Computed values

Task: estimate the DFT (r2SCAN) result for a Ga atom (bonded to 4 O; 3.90 Å from the defect) at an O vacancy (charge +2; the missing O was bonded to 2 Ga and 2 Zn; nearest metals Zn at 2.1 Å, Ga at 2.3 Å, Ga at 2.4 Å, Zn at 2.4 Å and Ga at 2.9 Å) in amorphous InGaZnO4 of low density (5.53 g/cm³) (remark: such values missed their lab check; a learned potential made the glass).
Answer: C_Q(⁷¹Ga) -7.8 MHz and electric-field-gradient (EFG) asymmetry η 0.84